tetragonal Cd4ZnSe5 [I-4m2, #119] was studied in HSE, where its computed energy gap equals 1.57 eV.
Within HSE, monoclinic Be2ZnCdSe4 [Pc, #7] is found to have a computed energy gap of 3.20 eV.